Computed values

| Compound | Symmetry | Case | Method | Remark | Result |
|---|---|---|---|---|---|
| Hg2SSe | R-3m | - | PW91 | - | energy of formation -0.2 eV per atom |
| ordered GeSTe<sub>0.5</sub>Se<sub>0.5</sub> | - | 2D sheet, under an in-plane biaxial strain of +0.8% | GGA-PBE | - | density of states within about 0.2 eV of the Fermi level 0.321 states/eV per atom; energy relative to the unstrained cell 1.266 meV/atom; mean in-plane stress, positive in tension 0.704 N/m |
| Al<sub>3</sub>Ga<sub>2</sub>In<sub>2</sub>P<sub>7</sub> | I-4m2, no. 119 | -1% [001] uniaxial strain | SevenNet-l3i5 (machine-learned potential) | - | volume 22 Å³ per atom |
| Cr<sub>4</sub>TlLiO<sub>9</sub> | C2/m, no. 12 | - | PBE+U | - | volume 13 Å³ per atom |
| ordered Ga<sub>0.75</sub>In<sub>0.25</sub>Sb | R3m, no. 160 | - | GGA-PBEsol | - | density 5.596 g/cm³; mean distance to the nearest neighbour 2.666 Å; lattice constant a 4.395 Å; lattice constant c 43.16 Å; mean distance from the In site to its 4 nearest neighbours 2.771 Å |
| rhombohedral ZnB2ZrO6 | R-3 | - | GGA-PBE | - | hole mass (harmonic mean over directions) 1.311 m_e |
| Ga<sub>2</sub>CuGeN<sub>4</sub> | P-6m2, no. 187 | with the lattice vectors of CuGa<sub>2</sub>SiN<sub>4</sub> | GGA-PBE | - | density of states within about 0.2 eV of the Fermi level 0.136 states/eV per atom |
| Ti<sub>2</sub>SnBa<sub>3</sub>O<sub>9</sub> | P4/mmm, no. 123 | at 8 GPa | GGA-PBE | - | lattice constant a 4.014 Å; lattice constant c 12.00 Å; density 6.615 g/cm³; mean distance to the nearest neighbour 2.146 Å; shortest distance from Ba to its first shell of neighbours 2.804 Å; longest distance from Ba to its first shell of neighbours 2.892 Å |
| Sr3ZrTi2O9 | P4/mmm | +1.5% biaxial strain in the (001) plane | PET-OMAD-S (machine-learned potential) | - | volume 13 Å³ per atom |
| SiGe | P3m1 | +1.5% biaxial strain in the (0001) plane | r2SCAN0 | - | theoretical smallest direct gap 2.145 eV |
| ordered Mg<sub>0.5</sub>Zn<sub>0.5</sub>O | P3m1, no. 156 | - | GGA-PBE | - | volume 12 Å³ per atom |
| Mo<sub>4</sub>Ti<sub>4</sub>C<sub>5</sub> | Cm, no. 8 | ε<sub>biax</sub> = -1% in the (010) plane | PET-OMAD-S (machine-learned potential) | - | energy relative to the unstrained cell 3.252 meV/atom; mean in-plane stress, positive in tension -4.419 GPa |
| ordered CdSe<sub>0.5</sub>S<sub>0.5</sub> | P-4m2, no. 115 | - | GW (G0W0@LDA) | - | theoretical smallest direct gap 1.322 eV |
| ordered Sn<sub>0.2</sub>Si<sub>0.3</sub>Ge<sub>0.5</sub> | I-4m2, no. 119 | ε<sub>biax</sub> = -1.2% in the (001) plane | vdW-DF | - | mean in-plane stress, positive in tension -1.259 GPa |
| bcc Cs | - | - | GGA-PBEsol | - | density of states within about 0.2 eV of the Fermi level 1.282 states/eV per atom; mean Fermi velocity 5.325 10⁵ m/s |
| B<sub>4</sub>N<sub>3</sub>P | Cm, no. 8 | [010]–[100] shear strain: +1.2% | GGA-PBEsol | - | mean electron mass 0.43 electron masses |
| PtSnS<sub>4</sub> | P2/m, no. 10 | - | PBE+D3(BJ) | - | mean electron mass 0.48 electron masses |
| ordered Sr<sub>0.5</sub>Ca<sub>0.5</sub>RuO<sub>3</sub> | P4/mmm, no. 123 | at 8 GPa | DFT-LDA | doubtful | density of states within about 0.2 eV of the Fermi level 0.865 states/eV per atom; largest spin moment on one atom 0.412 μB |
| MoCrSb4 | P2/m | - | GGA-PBEsol | - | mean distance from the Sb site to its 6 nearest neighbours 2.913 Å |
| Sr2PbTiO6 | P4/mmm | - | GGA-PBEsol | - | energy of formation -2.5 eV per atom |
| WTa | R-3m, no. 166 | - | GGA-PBEsol | doubtful: it includes the strain energy of another functional's geometry | energy of formation -0.1 eV per atom |
| ordered Ge<sub>0.5</sub>Si<sub>2.5</sub>N<sub>4</sub> | Pm, no. 6 | - | DFT-LDA | - | hole mass (harmonic mean over directions) 1.050 m_e |
| MgSiAs2O8 | Amm2 | -1% uniaxial strain along [010] | HSE06@PBE | - | theoretical band gap 4.2 eV |
| SnCdPbTe<sub>3</sub> | Cm, no. 8 | +3% [100] uniaxial strain | GGA-PBEsol | - | lattice constant a 19.86 Å; lattice constant b 4.413 Å; lattice constant c 8.783 Å; density 7.322 g/cm³; mean distance to the nearest neighbour 3.053 Å; shortest distance from Sn to its first shell of neighbours 3.067 Å |